DFT results

DFT (r2SCAN) run on N dangling bond (backed by two Si and one Al) with Se in place of the N near the interface of Si3N4 on the polar faces of Al0.25Ga0.75N, 1.1 Å into the amorphous Si3N4 from interface 1, the metal face, (0001), of Al0.25Ga0.75N against Si3N4 (remark: one site in one model; one charge is only metastable; the same calculation in HSE06 missed its lab check) finished: thermodynamic charge-state transition energy (+1/0) from the valence band top of Al₀.₂₅Ga₀.₇₅N = 0.55 eV
HISS run on Ga dangling bond (backed by three N) with Si in place of the Ga near the interface of SiO2 on the polar faces of Al0.25Ga0.75N, 0.6 Å inside Al₀.₂₅Ga₀.₇₅N from interface 1, where its (0001) metal face meets SiO₂ (remark: one site in one model; the same calculation in HSE06 missed its lab check) finished: thermodynamic charge-state transition energy (+1/0) from the valence band top of Al₀.₂₅Ga₀.₇₅N = 3.52 eV
hybrid DFT (HSE06) run on oxygen vacancy near the Al₂O₃/Al₀.₂₅Ga₀.₇₅N(0001) interface, interface 1, Al₀.₂₅Ga₀.₇₅N (0001) (Ga face)/amorphous Al₂O₃, d = 2.7 Å into the Al₂O₃, site bonded to 4 Al atoms (remark: one site in one model; one charge is only metastable; not converged with the cell's size; a lower structure may be missing; this method missed its lab check) finished: thermodynamic charge-state transition energy (+2/+1) from the valence band top of Al₀.₂₅Ga₀.₇₅N = 4.23 eV, thermodynamic transition level (+2/+1), energy below the conduction band edge of Al₀.₂₅Ga₀.₇₅N = -0.52 eV, (+2/+1) charge transition level above the VBM of amorphous Al₂O₃ = 4.67 eV, trap level (+2/+1) below EC of a-Al₂O₃ = 0.77 eV
hybrid DFT (HSE06) run on missing nitrogen atom near the interface of Al₀.₂₅Ga₀.₇₅N coherently grown on GaN(0001), 1.6 Å into GaN from interface 1, Ga-face GaN (0001) / Al₀.₂₅Ga₀.₇₅N, 4-fold Ga coordination (remark: one site in one model; this method missed its lab check) finished: thermodynamic charge-state transition energy (+1/0) from the valence band top of Al₀.₂₅Ga₀.₇₅N = 3.31 eV, thermodynamic transition level (+1/0), energy below the conduction band edge of Al₀.₂₅Ga₀.₇₅N = 0.41 eV, thermodynamic charge-state transition energy (0/-1) from the valence band top of GaN = 3.15 eV, thermodynamic transition level (0/-1), energy below the conduction band edge of GaN = 0.06 eV, thermodynamic charge-state transition energy (0/-1) from the valence band top of Al₀.₂₅Ga₀.₇₅N = 3.38 eV, thermodynamic transition level (0/-1), energy below the conduction band edge of Al₀.₂₅Ga₀.₇₅N = 0.34 eV